Computed values

Compound  Space group  Functional  Remark  Excess enthalpy over a mechanical mixture of I4/mmm Sc2SnO2 and I4/mmm Sc2GeO2 [meV/atom]
SnSc4GeO4  Cmmm  MACE-MPA-0 (machine-learned potential)  doubtful: the cell and its end members may not have kept one structure  2.346